DFT results

## NaLiSc2S4 (space group P3m1), 3 + 3 superlattice
DFT (PBEsol) results
volume per atom: 18.8 Å³ per atom